Calculated properties

HSE06 on r²SCAN geometries gives an O atom (bonded to 1 Ga and 3 Zn at 1.91 to 2.09 Å) in amorphous Ga-Zn mixed oxide with a molar Ga-to-Zn ratio of 1:2 (pristine structure from quench run 3) (remark: such values missed their lab check; a learned potential made the glass) a quadrupole coupling C_Q of ¹⁷O of -3.96 MHz.